Calculated properties

When an antipolar Pbca ZrO2 (011) slab in vacuum (8 cation layers) (indexed on a 10.1 × 5.3 × 5.1 Å cell, with 3 H2O taken up on each face per 74 Å² cell) is calculated with r2SCAN+rVV10 (remark: not checked against measurements; sensitive to the arrangement of H), the mean cation Bader charge in cation layer 1 (counted from the face with the higher vacuum level) is 2.66 e, the mean cation Bader charge in cation layer 2 (counted from the face with the higher vacuum level) is 2.68 e, the mean cation Bader charge in cation layer 3 (counted from the face with the higher vacuum level) is 2.68 e, the mean cation Bader charge in cation layer 4 (counted from the face with the higher vacuum level) is 2.68 e, the mean cation Bader charge in cation layer 5 (counted from the face with the higher vacuum level) is 2.68 e and the mean cation Bader charge in cation layer 6 (counted from the face with the higher vacuum level) is 2.68 e. When a free-standing (111) film of 2 cation layers cut from polar orthorhombic (Pca21) Hf0.5Zr0.5O2 (polar axis c, Hf and Zr in alternate planes, in-plane lattice relaxed, with areas as cut, bare, faces named by its polarization as cut) is calculated with r2SCAN+rVV10 (remark: not checked against measurements; the film left that phase as it relaxed, and what it became depends on the search), the mean cation Bader charge in cation layer 1 (counted from the polarization's positive face) is 2.66 e and the mean cation Bader charge in cation layer 2 (counted from the polarization's positive face) is 2.66 e. When an M-phase (P21/c) HfO2 (111) film with 5 layers of metal ions and vacuum on both sides (at +1.5% biaxial strain, bare) is calculated with r2SCAN+rVV10 (remark: not checked against measurements), the mean cation Bader charge in cation layer 1 (counted from the surface, mean of both faces) is 2.62 e, the mean cation Bader charge in cation layer 2 (counted from the surface, mean of both faces) is 2.66 e and the mean cation Bader charge in cation layer 3 (counted from the surface, mean of both faces) is 2.65 e.